DFT results

According to PW91, AsCr4LiO8 (Imm2, #44) has a me* of 0.89 m_e.
According to DFT-r2SCAN, Al3As2Sb (I-4m2) (+0.75% uniaxial strain along [001]) (remark: doubtful) has a me* of 0.33 m_e.